BCoNSc (space group P4/nmm, No. 129)
functional: DFT-r2SCAN
hydrostatic bulk modulus: 227 GPa

Ce3In11Pd (space group P4/mmm, No. 123)
functional: DFT-r2SCAN
hydrostatic bulk modulus: 60.5 GPa

La4RhIn3 (space group P4/mmm)
functional: DFT-r2SCAN
hydrostatic bulk modulus: 51.7 GPa

Li2CaTa2O7 (space group Cmcm)
functional: DFT-r2SCAN
hydrostatic bulk modulus: 131 GPa

As4BrKO6 (space group P6/mmm, No. 191)
functional: r²SCAN+rVV10
hydrostatic bulk modulus: 35.4 GPa

AuNi4Sc (space group F-43m, No. 216)
functional: DFT-r2SCAN
hydrostatic bulk modulus: 176 GPa

In7IrTaO8 (space group F-43m)
functional: DFT-r2SCAN
hydrostatic bulk modulus: 114 GPa

Sr7Hf(BO3)6 (space group R-3)
functional: DFT-r2SCAN
hydrostatic bulk modulus: 45.1 GPa

C2H8Ag2ClN5O3S2 (space group P-1, No. 2)
functional: r²SCAN+rVV10
hydrostatic bulk modulus: 17.6 GPa

NSc3Si (space group Cmcm, No. 63)
functional: DFT-r2SCAN
hydrostatic bulk modulus: 113 GPa

TlTi5Se8 (space group C2/m)
functional: DFT-r2SCAN
hydrostatic bulk modulus: 53.2 GPa

AgCa2O6Ta (space group P21/m, No. 11)
functional: DFT-r2SCAN
hydrostatic bulk modulus: 103 GPa